Simulation summary

compound	case	theory	remark	result
CF₂C(O)CC(CF₃)O* → CF₃C(O)CC(CF)O* + F* on Rh(100)	-	r²SCAN+rVV10//rev-vdW-DF2	the same calculation in rev-vdW-DF2 missed its lab check	activation barrier from the adsorbed reactant 0.59 eV
splitting of surface-bound Si₂H₆ into 2 surface-bound SiH₃ fragments on the (110) face of molybdenum already carrying 1.7 (CH₃)₃CN per square nanometer	surface cell area 1.75 nm²	r²SCAN+rVV10//rev-vdW-DF2	the same calculation in rev-vdW-DF2 missed its lab check on clean surfaces' barriers; an adsorbed state may be short-lived; only a state on top of the layer, and a chemisorbed one may have been missed; it may split as it lands; the path may rise further; only an estimate, as no saddle converged; further bonds break past the saddle	activation barrier from the adsorbed reactant 0.35 eV
reaction Ni(Me-amd)2* → Ni(CH3NC(CH3)NCH2)(Me-amd)* + H* on Ni/Si-terminated NiSi(111) precovered with 2.6 H per nm²	1.54 nm² cell, Me-amd: N,N'-dimethylacetamidinate	optB88-vdW//rev-vdW-DF2	the same calculation in rev-vdW-DF2 missed its lab check on clean surfaces' barriers	activation barrier from the adsorbed reactant 1.16 eV; energy of the transition state relative to the gas-phase reactant -3.45 eV; energy of the transition state less that on the clean surface, both relative to the gas 0.09 eV
SiH(CH₃)₃(ads) → Si(CH₃)₃(ads) + H(ads) on Me-amd-precovered (2.5 nm⁻²) Ir(111)	1.61 nm² cell, Me-amd: N,N'-dimethylacetamidinate	r²SCAN+rVV10//rev-vdW-DF2	the same calculation in rev-vdW-DF2 missed its lab check on clean surfaces' barriers; the path may rise further; only an estimate, as no saddle converged	activation barrier from the adsorbed reactant 0.08 eV; energy of the transition state relative to the gas-phase reactant -0.57 eV